* Ta<sub>2</sub>C (ditantalum carbide) [P-3m1, trigonal], scandium diffusing by the vacancy mechanism, on Ta's site, paired with a vacancy of Ta: optB86b-vdW on r2SCAN geometries (remark: not checked against measurements) binding energy of the solute–vacancy pair (positive values mean binding) 0.51 eV